Computed values

Q: What does r2SCAN+rVV10 give for ZnH(OH) [P2_1]?
A: The net magnetic moment is 0.00 μB per atom.

Q: What does r2SCAN give for BaGd6Sc7O13F [R3] (remark: the magnetic order is undecided)?
A: The net magnetic moment is 0.50 μB per atom.

Q: What does r2SCAN+rVV10 give for ThTe4 [I422]?
A: The net magnetic moment is 0.00 μB per atom.

Task: estimate the r2SCAN+D4 result for GeSb8Te [Cm].
Answer: net magnetic moment 0.00 μB per atom